We ran DFT-r2SCAN on AuTlSe2 in I-4m2 and found that its calculated density is 8.966 g/cm^3, its average nearest-neighbor distance is 2.718 Å, its lattice parameter a is 3.776 Å, its cell parameter along the c axis is 14.53 Å and its average distance from the Au site to its 4 nearest neighbors is 2.519 Å.